{"formula": "CaInGa₂", "sg": "P4/mmm, no. 123", "xc": "r²SCAN", "average Bader volume of Ca [Å³]": 13.5, "average Bader volume of In [Å³]": 25.7, "average Bader volume of Ga [Å³]": 24.0}
{"formula": "Y2Pt3ZnSi4", "sg": "P-4m2", "xc": "r²SCAN", "average Bader volume of Y [Å³]": 14.9, "average Bader volume of Pt [Å³]": 25.1, "average Bader volume of Zn [Å³]": 13.7, "average Bader volume of Si [Å³]": 13.0}